Relaxed structures from a DFT study of interstitial H near the interface of SiO2 on Si0.75Ge0.25(110) strained to Si

They can include metastable forms and reference structures, such as a clean host or a free molecule. Learned potentials proposed many of the starting structures, and made any amorphous part.

A periodic cell (Ge48H13O146Si256, charge -1), relaxed in HSE06:
463
Lattice="10.8886 11.5491 0 -10.8886 11.5491 0 -0.1192 0.8476 31.2664" pbc="T T T"
Si 1.498 4.101 0.553
Si -2.926 6.086 0.637
Si -9.393 11.874 0.65
Si 1.495 11.876 0.639
Si 1.51 15.652 0.56
Si -2.924 17.643 0.648
Si 2.856 6.041 0.686
Si 1.463 7.907 0.654
Si -8.159 9.888 0.734
Si 2.725 9.887 0.719
Si -2.96 13.726 0.673
Si 7.933 13.72 0.656
Si 2.86 17.596 0.688
Si 1.466 19.459 0.67
Si -4.182 8.041 0.849
Si -2.83 9.949 0.811
Si 8.062 9.947 0.811
Si -8.001 13.762 0.806
Si 2.899 13.758 0.789
Si 6.704 8.045 0.858
Si -4.266 11.782 0.876
Si 6.624 11.778 0.866
Si -4.205 15.699 0.861
Si 6.683 15.692 0.851
Si -0.003 0.307 2.521
Si -1.395 2.209 2.472
Si 0.011 4.129 2.461
Si -1.4 6.03 2.469
Si -0.001 11.857 2.515
Si -1.391 13.759 2.478
Si 0.017 15.678 2.465
Si -1.395 17.579 2.475
Ge 0.011 7.957 2.571
Si -1.354 9.931 2.618
Ge 0.012 19.507 2.583
Si -1.355 21.48 2.622
Si 4.019 6.052 2.721
Si -6.9 9.909 2.716
Si 3.985 9.91 2.704
Si 4.027 17.601 2.72
Ge -5.495 7.999 2.804
Ge 5.388 8 2.809
Si -5.549 11.803 2.802
Si 5.343 11.801 2.794
Si -6.844 13.737 2.809
Si 4.047 13.734 2.798
Ge -5.49 15.683 2.831
Ge 5.403 15.678 2.825
Si 1.279 4.166 4.492
Si -2.688 6.048 4.498
Si 1.232 11.821 4.547
Si -2.73 13.748 4.476
Si 8.158 13.746 4.473
Si 1.284 15.715 4.493
Si -2.687 17.597 4.501
Si 2.662 6.051 4.609
Si 1.295 7.947 4.612
Ge -2.704 9.909 4.604
Ge 2.641 9.905 4.641
Ge 8.183 9.908 4.606
Si -9.656 11.821 4.551
Si -4.104 11.843 4.625
Si 6.784 11.842 4.622
Si 2.668 17.6 4.608
Si 1.298 19.495 4.62
Si -4.062 7.948 4.679
Si 6.824 7.947 4.68
Ge -8.247 9.905 4.653
Ge -8.284 13.753 4.659
Ge 2.608 13.751 4.65
Si -4.03 15.684 4.673
Si 6.859 15.683 4.67
Si -0.04 0.242 6.515
Ge -1.424 2.168 6.484
Ge -0.023 4.152 6.498
Si 4.08 6.044 6.505
Si -1.394 6.091 6.465
Si -0.029 7.98 6.549
Si -0.039 11.792 6.512
Ge -1.423 13.718 6.485
Ge -0.02 15.701 6.497
Si -1.391 17.639 6.467
Si 4.082 17.593 6.505
Si -5.454 7.972 6.575
Si 5.434 7.971 6.574
Si -6.802 9.9 6.572
Si -1.377 9.89 6.582
Si 4.086 9.899 6.558
Si -5.428 11.808 6.566
Si 5.461 11.806 6.562
Ge -6.812 13.758 6.598
Ge 4.078 13.756 6.592
Si -5.419 15.697 6.561
Si 5.47 15.695 6.559
Si -0.027 19.529 6.555
Si -1.377 21.437 6.583
Ge -2.766 6.061 8.422
Ge -2.764 17.611 8.422
Si 1.336 4.107 8.481
Ge 2.718 6.051 8.474
Si -4.14 8.007 8.526
Si 1.338 7.997 8.469
Si 6.748 8.005 8.526
Si -8.148 9.872 8.504
Si -2.743 9.897 8.496
Si 2.742 9.871 8.487
Si 8.146 9.896 8.497
Ge -9.542 11.815 8.473
Si -4.095 11.814 8.492
Ge 1.347 11.814 8.47
Si 6.793 11.813 8.49
Si -2.763 13.738 8.47
Si 8.125 13.737 8.471
Si -8.187 13.77 8.536
Si 2.704 13.768 8.531
Si 6.774 15.649 8.493
Si -4.114 15.65 8.494
Si 1.338 15.654 8.479
Ge 2.719 17.6 8.473
Si 1.34 19.546 8.476
Si -1.396 2.185 10.392
Si -0.009 4.081 10.409
Ge -1.341 6.06 10.394
Si 4.077 6.083 10.432
Si 0.022 8.019 10.422
Si -1.373 9.898 10.408
Si 4.037 9.855 10.448
Ge -5.483 11.812 10.445
Si -0.033 11.816 10.435
Ge 5.408 11.807 10.443
Si -1.396 13.733 10.389
Si -0.006 15.629 10.405
Ge -1.337 17.608 10.393
Si 4.081 17.633 10.428
Si 0.022 19.569 10.428
Si -1.374 21.446 10.41
Si -0.034 23.365 10.436
Si -5.456 7.984 10.479
Si 5.432 7.982 10.478
Si -6.852 9.858 10.47
Si -6.877 13.749 10.466
Si 4.013 13.744 10.461
Ge -5.47 15.671 10.457
Ge 5.417 15.668 10.457
Si 1.352 11.794 12.349
Si -2.748 13.737 12.316
Si 8.139 13.736 12.318
Si 1.329 15.641 12.341
Si 1.316 4.094 12.353
Ge -2.751 6.047 12.38
Ge 2.679 6.06 12.356
Si -4.139 7.989 12.431
Si 1.312 8.018 12.392
Si 6.748 7.986 12.433
Si -8.178 9.897 12.415
Ge -2.72 9.896 12.384
Si 2.716 9.892 12.387
Ge 8.165 9.895 12.383
Si -9.541 11.801 12.353
Si -4.106 11.832 12.397
Si 6.782 11.833 12.399
Si -8.21 13.732 12.391
Si 2.685 13.726 12.388
Si -4.099 15.638 12.406
Si 6.786 15.636 12.406
Ge -2.747 17.599 12.376
Ge 2.68 17.612 12.35
Si 1.311 19.569 12.402
Ge -1.346 13.749 14.237
Ge -1.382 2.202 14.266
Si 0.003 4.14 14.298
Si -1.35 6.06 14.298
Ge 4.109 6.068 14.334
Si -0.013 7.968 14.341
Si 4.035 9.92 14.343
Si -5.463 11.821 14.317
Ge 0.039 11.766 14.349
Si 5.428 11.813 14.315
Si -6.825 13.716 14.292
Si 4.065 13.707 14.292
Si -5.459 15.618 14.317
Si 5.429 15.609 14.319
Si 0.021 15.694 14.283
Si -1.342 17.603 14.293
Ge 4.111 17.609 14.326
Si -0.025 19.527 14.345
Ge 0.018 23.324 14.34
Si -5.454 8.031 14.39
Si 5.437 8.039 14.39
Si -6.849 9.916 14.381
Si -1.387 9.852 14.366
Si -1.404 21.41 14.375
Si 1.471 4.103 16.141
Si 1.478 15.633 16.131
Ge -2.801 6.048 16.189
Si 8.063 9.909 16.249
Si -4.115 11.814 16.239
Si -8.105 13.716 16.246
Si 2.793 13.704 16.249
Si -4.121 15.624 16.233
Si 6.75 15.627 16.248
Ge -2.803 17.602 16.17
Si 2.735 6.041 16.269
Ge 1.328 7.996 16.335
Si -2.793 9.897 16.252
Si -9.525 11.846 16.321
Si 1.404 11.808 16.319
Si 6.679 11.785 16.302
Ge -2.667 13.73 16.255
Ge 8.164 13.695 16.281
Si 2.736 17.576 16.259
Si -4.187 8.013 16.384
Si 6.7 8.009 16.393
Si -8.175 9.92 16.363
Si 2.796 9.905 16.355
Ge 1.311 19.514 16.352
Si -1.354 5.955 18.046
Si 0.205 15.741 18.042
Si -1.359 17.479 18.023
Si 0.196 4.202 18.052
Si -1.215 2.329 18.16
Si 4.084 5.972 18.184
Si -0.192 7.988 18.237
Si -1.453 9.976 18.16
Si -5.427 11.784 18.19
Si 0.009 11.806 18.247
Si -6.751 13.721 18.181
Si 4.125 13.688 18.199
Si -1.19 13.864 18.158
Si -5.412 15.638 18.192
Si 5.449 15.619 18.206
Si 4.055 17.509 18.192
Si -0.234 19.525 18.229
Si -1.484 21.527 18.152
Si -0.029 23.363 18.241
Si 5.317 11.649 18.264
Si -5.604 7.933 18.357
Si 5.285 7.961 18.353
Si -6.884 9.968 18.365
Si 3.753 9.809 18.571
H 2.586 8.815 18.784
O -2.275 5.502 19.342
H 3.167 13.776 19.341
O -2.264 17.034 19.331
H -7.666 13.719 19.36
O -2.21 14.287 19.385
O 8.666 14.305 19.392
O 1.046 4.354 19.471
O -2.345 10.124 19.546
O -4.451 11.727 19.517
O 6.399 11.686 19.52
O 1.049 15.891 19.466
O 3.196 5.875 19.564
O 8.541 10.13 19.55
O -10.028 11.588 19.609
O 0.859 11.599 19.635
O -4.467 15.621 19.552
O 6.406 15.639 19.556
O 3.133 17.498 19.555
O -7.756 10.285 19.742
O -4.798 7.684 19.794
O 6.116 7.668 19.786
Si -2.911 4.127 19.914
Si -2.896 15.66 19.91
O 3.28 10.641 20.006
Si 1.948 5.329 20.407
Si -3.452 10.868 20.444
Si 7.414 10.857 20.446
Si 1.922 16.878 20.409
Si 0.376 7.971 20.5
Si 0.29 19.471 20.502
Si -9.114 10.652 20.561
Si 1.802 10.75 20.651
O 1.106 6.588 20.957
O 1.18 9.291 20.985
O 1.037 18.103 20.976
O 1.088 20.802 20.97
H -0.924 8.002 21.203
H -1.022 19.498 21.173
Si -4.77 8.204 21.316
Si 6.126 8.184 21.307
O -4.223 9.724 21.288
O 6.69 9.696 21.308
O -2.632 4.142 21.481
O -2.802 11.902 21.502
O 8.06 11.907 21.495
O -2.603 15.682 21.475
O 2.469 4.496 21.68
O 2.487 16.054 21.668
O -8.94 11.457 21.943
O -6.246 8.238 21.999
O 4.652 8.223 21.994
O 1.739 11.518 22.071
O -3.894 7.236 22.294
O -3.895 18.764 22.299
O -7.811 13.641 22.582
O 3.074 13.654 22.612
O -5.953 15.506 22.558
O 4.94 15.523 22.568
Si -7.549 15.226 22.73
Si 3.347 15.241 22.736
Si -2.175 4.607 22.932
Si -2.181 16.169 22.931
O -1.708 6.164 23.01
Si -3.17 12.388 22.995
Si 7.689 12.384 22.989
O -4.251 13.577 23.011
O 6.601 13.567 23.013
O -1.703 17.721 23.012
Si -8.826 12.523 23.148
Si 2.047 12.576 23.234
O -0.942 3.717 23.445
Si -2.781 7.284 23.486
O -0.963 15.285 23.484
Si -2.785 18.834 23.488
O 0.689 1.685 23.628
Si -6.43 8.355 23.602
Si 4.468 8.356 23.594
Si -4.812 14.971 23.583
Si 6.076 14.969 23.593
O -2.459 8.877 23.66
O -2.456 20.422 23.661
O -3.534 4.389 23.807
O -3.854 11.173 23.776
O 7.012 11.165 23.771
O -1.825 12.811 23.76
O 9.022 12.82 23.765
O 0.725 13.329 23.773
O -3.552 15.964 23.789
O -7.664 9.303 23.975
O 3.262 9.345 23.959
H 0.426 9.668 24.139
Si -0.695 2.29 24.168
O 4.102 6.897 24.212
O -5.055 8.935 24.244
Si -0.708 13.871 24.22
O 4.114 18.438 24.215
O 2.937 4.047 24.264
O 5.847 8.911 24.252
O 2.939 15.628 24.265
Si -3.649 9.722 24.406
Si 7.241 9.72 24.402
O -8.226 11.784 24.462
O 2.676 11.797 24.508
H 0.405 20.725 24.775
O 0.799 21.594 24.838
O -3.061 6.861 25.044
O 0.85 9.888 24.968
Si -8.497 10.27 24.969
Si 2.422 10.269 24.987
O -5.544 14.818 25.029
O 5.337 14.833 25.039
O -3.047 18.413 25.054
Si -6.985 15.353 25.546
Si 3.896 15.368 25.552
Si 3.605 6.705 25.743
Si 3.612 18.265 25.747
O -0.782 2.54 25.776
O -0.839 14.094 25.821
O 2.007 6.943 25.86
O 2.009 18.519 25.866
O -3.292 9.944 25.964
O 7.61 9.949 25.958
O -0.61 7.127 26.14
O -0.593 18.706 26.145
O -1.86 4.876 26.331
O 4.023 5.24 26.286
Si -2.09 6.474 26.285
O 4.011 16.801 26.303
Si -2.081 18.047 26.3
O -1.843 16.452 26.37
O -8.006 10.032 26.5
O 2.907 10.042 26.517
H -4.221 12.274 26.477
H 6.639 12.261 26.477
O -7.615 14.247 26.523
O 3.255 14.263 26.523
O 4.367 7.838 26.593
O -6.511 7.856 26.582
Si -1.428 3.448 26.95
Si 0.801 7.064 26.921
Si 0.812 18.598 26.945
Si -4.113 10.909 26.989
Si 6.781 10.899 26.989
Si -1.454 15.015 26.992
O 5.346 10.241 27.222
O -5.568 10.283 27.197
Si -6.805 9.283 27.282
Si 4.089 9.266 27.296
O -2.77 7.037 27.636
O 8.146 14.35 27.653
O -2.777 14.373 27.676
O -2.755 18.615 27.651
O -9.493 12.877 27.819
O 1.386 12.874 27.813
O 0.887 5.815 27.926
O 1.003 8.343 27.875
O 0.889 17.33 27.913
O 1.013 19.871 27.903
Si -8.225 13.861 27.953
Si 2.657 13.854 27.951
O -0.394 3.623 28.184
O -0.416 15.165 28.225
O -3.393 10.909 28.433
O 7.512 10.919 28.428
O -1.009 12.05 28.573
O 9.895 12.05 28.579
O 2.184 3.665 28.702
O -1.202 9.453 28.738
O 2.174 15.196 28.72
O -1.188 21.005 28.733
Si 0.802 4.496 28.818
O -7.022 8.891 28.842
O 3.758 13.069 28.841
Si 0.796 16.029 28.837
O -3.498 4.959 28.947
O 3.857 8.882 28.855
O -7.132 13.078 28.856
Si -3.466 6.556 29.002
Si -10.322 12.139 28.985
Si 0.552 12.139 28.98
Si -3.438 14.938 29.04
Si 7.47 14.913 29.013
O -3.488 16.534 28.965
Si -3.456 18.13 29.014
O -4.974 7.142 29.096
Si 0.364 9.202 29.059
O 1.12 10.633 29.143
Si -1.951 10.838 29.103
Si 8.949 10.84 29.103
O -4.963 14.446 29.13
O 5.948 14.405 29.104
O -4.966 18.708 29.103
Si 0.372 20.753 29.074
O 1.135 22.179 29.143
Si -6.124 7.995 29.854
Si 4.763 7.995 29.865
Si 4.806 13.635 29.93
Si -6.092 13.65 29.947
O -2.58 6.994 30.299
O -2.582 14.488 30.35
O 8.318 14.478 30.335
O -2.572 18.565 30.313
O 0.557 4.858 30.377
O -10.202 12.884 30.418
O 0.675 12.888 30.411
O 0.561 16.422 30.387
O 0.498 8.527 30.519
O 0.495 20.085 30.537
O 3.783 6.986 30.67
O -2.055 10.934 30.705
O 8.841 10.924 30.706
O 3.773 18.547 30.66
H 3.554 10.76 30.85
O -5.376 12.49 30.81
O 5.511 12.476 30.803
O -5.376 9.002 30.868
O 5.506 9.004 30.88
H -7.329 10.758 30.865
O -6.911 14.622 30.943
O 3.991 14.614 30.925
H -5.299 16.58 31.011
H 5.586 16.579 31.005
